DFT results

According to r2SCAN on HSE06 geometries, B on Si's site next to interstitial C in 4H-SiC [P63mc] (4H polytype, charge 0, spin 1/2, on the hexagonal site of Si, about Cs symmetry, nucleus: C with 1 B at 1.46 Å and 2 C at 1.52 Å, part of the defect and with the most spin) has a net spin on the atom (in its Voronoi cell) of 0.600 electrons.
At the rev-vdW-DF2 level, the molybdenum (111) surface with adsorbed CH (1.2 nm² cell) (remark: the surface itself rearranges; at best metastable in rev-vdW-DF2; lies above a mixture of thinner and denser layers in rev-vdW-DF2) shows a work function (9.2 per nm²) of 3.73 eV and a mean Bader charge per adsorbate (9.2 per nm²) of -1.01 e.
At the HSE06 level, H-decorated O vacancy near the interface of amorphous Al₂O₃ on amorphous SiO₂ (1.2 Å into the amorphous Al2O3 from interface 1) (remark: one site in one model; the passivant doesn't stay bonded at the defect; its depth differs with its charge; this method missed its lab check) shows an isotropic Al-27 hyperfine coupling of the atom with the most spin (charge state +2) of 401.2 MHz.
According to rev-vdW-DF2, NH₂ on the Si-terminated IrSi(011) surface (axes b < a < c) has a net Bader charge on the adsorbate of -0.71 e, a work function change on adsorption (one adsorbate per 1.57 nm²) of -0.23 eV and a highest harmonic wavenumber of the adsorbate of 3555 cm-1.
According to r2SCAN-D4//PBE0-D3(BJ), the gas-phase reaction SnH2(OH2) → SnH2 + H2O (remark: not checked against measurements) has a bond dissociation enthalpy at 298 K of 56.8 kJ/mol.
At the HSE06 level, a Si vacancy near the interface of SiO2 on 4H-SiC(11-20) (0.7 Å into the 4H-SiC from interface 2, at a site bonded to 3 C + 1 O) (remark: one site in one model; the defect moves or rebonds away from this site; this method missed its lab check) shows an isotropic C-13 hyperfine coupling of the atom with the most spin (charge state -1) of 236.9 MHz.
According to r2SCAN+rVV10, cubic zinc-blende AlN with 4.17% of the cations substituted by Lu (stress-free, one quasi-random Al46Lu2N48 cell) (remark: not checked against measurements) has an energy relative to the wurtzite phase of 54.2 meV per formula unit.
According to HSE06, the vacancy-hydrogen pair (V(O)–Hᵢ) in bixbyite Sc₂O₃ (in its lowest form at each charge) (remark: not checked against measurements) has a lowest principal value of the elastic dipole (positive if it expands the crystal) (charge -1, Fermi level at the valence band top) of 1.7 eV, a middle principal value of the elastic dipole (positive if it expands the crystal) (charge -1, Fermi level at the valence band top) of 2.6 eV and a highest principal value of the elastic dipole (positive if it expands the crystal) (charge -1, Fermi level at the valence band top) of 5.3 eV.